Calculated properties

We ran rev-vdW-DF2 on the reaction Me-amd* + N2H4* → HMe-amd* + NH2NH* on Ru(10-15) (HMe-amd: N,N'-dimethylacetamidine, Me-amd: N,N'-dimethylacetamidinate) (remark: not checked against measurements) and found that its reaction energy at infinite separation of the adsorbed species is -0.16 eV.